Simulation summary

With PET-OMat-S (machine-learned potential), we obtain for ordered TiPtGe0.5Si0.5 in R3m a bulk elastic modulus of 158 GPa.
With PBEsol, we obtain for ordered In0.6Ga0.4P0.8As0.2 in Imm2 a bulk elastic modulus of 70 GPa.
With PET-MAD-S 1.6 (machine-learned potential), we obtain for Li2ThGeSe4 in P2/m a bulk elastic modulus of 41 GPa.
Measurements on AgInSe2 (chalcopyrite, I-42d) find a bulk modulus of 42 GPa. With PBEsol, we obtain for AgInSe2 (silver indium selenide) in Pmn21 a bulk elastic modulus of 51 GPa.
Calculations on K2GaH5 in P4/mmm with PBEsol yield a bulk elastic modulus of 21 GPa.
With HSEsol, we obtain for HfRuCoAl in F-43m a bulk elastic modulus of 218 GPa.
With SevenNet-0 (machine-learned potential), we obtain for Nb3W2V in P4/mmm a bulk elastic modulus of 226 GPa.
With HSE06, we obtain for MgScSn2 in P4/mmm a bulk elastic modulus of 64 GPa.
Calculations on YInS2 in R-3m with optB88-vdW yield a bulk elastic modulus of 47 GPa.
Calculations on Cu3Al3Se4S2 in Cm with SevenNet-0 (machine-learned potential) yield a bulk elastic modulus of 62 GPa.
With PBEsol, we obtain for CaMg2Sb2 in P-3m1 a bulk elastic modulus of 43 GPa.
With MACE-MPA-0+D3(BJ) (machine-learned potential), we obtain for CdZn4S2Te3 in R3m a bulk elastic modulus of 52 GPa.